Computed values

| formula | system | functional | remark | result |
|---|---|---|---|---|
| a-InGaZnO4 (low density, 5.53 g/cc) | O atom (bonded to 3 In and 1 Ga; 3.33 Å from the defect) at an O vacancy (charge 0; the missing O was bonded to 3 In; nearest metals In at 1.8 Å, In at 2.3 Å, In at 2.3 Å, Ga at 3.6 Å and Zn at 3.6 Å) | LAK on r2SCAN geometries | such values missed their lab check; a learned potential made the glass | C_Q (e²qQ/h) of ¹⁷O -3.07 MHz |
| amorphous In-Ga-O with In:Ga = 1:1 | O atom (bonded to 3 In and 1 Ga; 3.12 Å from the defect) at interstitial H (charge +1; as a hydroxyl; nearest metals In at 2.6 Å, In at 2.7 Å, In at 2.7 Å, In at 3.0 Å and Ga at 3.0 Å) | LAK on r2SCAN geometries | such values missed their lab check; a learned potential made the glass; includes a lasting rearrangement of the glass | C_Q (e²qQ/h) of ¹⁷O -1.87 MHz |
| amorphous InGaZnO_x (In/Ga/Zn molar ratio 4/2/3) | O atom (bonded to 1 In and 3 Zn; 3.90 Å from the defect) at an O vacancy (charge +2; the missing O was bonded to 3 In and 1 Ga; nearest metals In at 2.0 Å, In at 2.4 Å, In at 2.7 Å, Ga at 2.9 Å and In at 3.2 Å) | r2SCAN | such values missed their lab check; a learned potential made the glass | C_Q (e²qQ/h) of ¹⁷O -2.13 MHz; η (EFG) 0.11 |
| amorphous InGaZnO_x (In/Ga/Zn molar ratio 10/1/1) | O atom (bonded to 3 In; 3.52 Å from the defect) at an O vacancy holding one H (charge -1; as H on metal; the missing O was bonded to 4 In; nearest metals In at 1.7 Å, In at 1.9 Å, In at 2.2 Å, In at 3.1 Å and In at 3.7 Å) | LAK on r2SCAN geometries | such values missed their lab check; a learned potential made the glass; it may ionize in a larger cell; metals trap two of the electrons, and in HSE06 such forms are almost never as stable as charge +1 | C_Q (e²qQ/h) of ¹⁷O 4.10 MHz |
| amorphous In-Ga-O with In:Ga = 1:2 | O atom (bonded to 3 In; to 3 In and 1 Ga without the defect; 2.98 Å from the defect) at an O vacancy holding two H (charge +2; as one H on metal and a hydroxyl; the missing O was bonded to 1 In and 2 Ga; nearest metals Ga at 1.8 Å, In at 2.1 Å, Ga at 2.2 Å, In at 3.3 Å and Ga at 3.6 Å) | LAK on r2SCAN geometries | such values missed their lab check; a learned potential made the glass; the structure isn't a minimum in HSE06 | C_Q (e²qQ/h) of ¹⁷O -2.18 MHz |